Formula & Space group & Case & Method & Mean atomic volume [Å³ per atom] \\
\hline
Mg$_3$Y$_3$PtCu$_2$ & P$\bar{6}$2m, hexagonal & at 2 GPa & OFR2 & 20 \\